We ran r²SCAN on monoclinic PbZrO<sub>3</sub> in P2<sub>1</sub>/c and found that its DOS effective mass m<sub>d</sub>* of the conduction band is 2.3 m0, its effective density of states in the conduction band at 300 K is 8.7e+19 cm⁻³, its energy separation to the next conduction band is 0.14 eV, its effective mass of a hole (m*<sub>h</sub>) is 3.1 m0, its density-of-states mass m<sub>d</sub>* for holes is 7.6 m0 and its effective density of states in the valence band at 300 K is 5.3e+20 cm⁻³.